Within DFT (r2SCAN), KMg(SO4)2 [P-1] is found to have a S–O nearest-neighbor distance of 1.46 Å, a Mg–O nearest-neighbor distance of 2.05 Å and a K–O nearest-neighbor distance of 2.81 Å. Within DFT (r2SCAN), hexagonal ScCuSn [P6₃mc] is found to have a Cu–Sn nearest-neighbor distance of 2.63 Å and a Sc–Cu nearest-neighbor distance of 2.77 Å. PaFe2B6 [Immm] was studied in DFT (r2SCAN), where its NN B–B separation equals 1.72 Å, its Fe–B nearest-neighbor distance equals 2.06 Å and its Pa–B nearest-neighbor distance equals 2.72 Å. ScGeTe3 [P21/m] was studied in r2SCAN+rVV10, where its Ge–Te nearest-neighbor distance equals 2.78 Å and its Sc–Te nearest-neighbor distance equals 2.82 Å. monoclinic Ca₂BiF [P2₁/c] was studied in r2SCAN+rVV10, where its Ca–F nearest-neighbor distance equals 2.27 Å and its Ca–Bi nearest-neighbor distance equals 3.18 Å. Within DFT (r2SCAN), cubic Ca₃Pd₄Sn₄ [I-43m] is found to have a Pd–Sn nearest-neighbor distance of 2.52 Å and a Ca–Sn nearest-neighbor distance of 3.32 Å. Within r2SCAN+U, triclinic ZnVSF₅ [P-1] is found to have a V–F nearest-neighbor distance of 1.83 Å, a Zn–F nearest-neighbor distance of 1.96 Å and a NN S–S separation of 1.99 Å. Within DFT (r2SCAN), monoclinic ZrTi₂NiPd₃As₄ [Pm] is found to have a Ni–As nearest-neighbor distance of 2.33 Å, a Pd–As nearest-neighbor distance of 2.46 Å, a Ti–As nearest-neighbor distance of 2.49 Å and a Zr–As nearest-neighbor distance of 2.71 Å. rhombohedral FrNiP₃O₉ [R32] was studied in r2SCAN+U, where its P–O nearest-neighbor distance equals 1.48 Å, its Ni–O nearest-neighbor distance equals 2.05 Å and its Fr–O nearest-neighbor distance equals 3.08 Å. Within DFT (r2SCAN), hexagonal Ca₂Co₁₂As₇ [P-6] is found to have a Co–As nearest-neighbor distance of 2.23 Å and a Ca–As nearest-neighbor distance of 2.90 Å. cubic BaSr₂F [Fd-3m] was studied in r2SCAN+rVV10, where its Sr–F nearest-neighbor distance equals 2.45 Å and its Ba–Sr nearest-neighbor distance equals 4.70 Å. Within r2SCAN+rVV10, monoclinic Tl₂BaPbCl₆ [P2₁/c] is found to have a Pb–Cl nearest-neighbor distance of 2.88 Å, a Ba–Cl nearest-neighbor distance of 3.03 Å and a Tl–Cl nearest-neighbor distance of 3.04 Å. Within r2SCAN+rVV10, hexagonal ordered NbTe₀.₅Se₁.₅ [P-6m2] is found to have a Nb–Se nearest-neighbor distance of 2.62 Å and a Nb–Te nearest-neighbor distance of 2.78 Å. Within DFT (r2SCAN), tetragonal SrMg₂Al₂ [I4/mmm] is found to have a NN Al–Al separation of 2.59 Å, a Mg–Al nearest-neighbor distance of 2.88 Å and a Sr–Al nearest-neighbor distance of 3.51 Å. Within r2SCAN+rVV10, BaCuBi [P-6m2] is found to have a Cu–Bi nearest-neighbor distance of 2.69 Å and a Ba–Cu nearest-neighbor distance of 3.62 Å. Fe4AlSi3 [P4/mmm] was studied in DFT (r2SCAN), where its Fe–Si nearest-neighbor distance equals 2.36 Å and its Fe–Al nearest-neighbor distance equals 2.40 Å.